First-principles data

r2SCAN+D3(BJ)-ATM gives the (10-10) facet of Ti6In2N (P-3m1) (20.4 Å film) a work function of 4.2 eV. DFT-PBEsol predicts that the (001) facet of TiPd2 (I4/mmm) (12.9 Å film) has a work function of 4.8 eV. DFT-r2SCAN gives the (010) facet of Ga3NAsSb (Imm2) (3.9 Å film) a surface energy of 0.4 J/m2. r2SCAN+SOC predicts that the point defect Y_Hf (13-fold site) in Hf4RhAu (P4/mmm) (1 in 16) has a density of states within about 0.4 eV of the Fermi level of 0.648 states/eV per atom.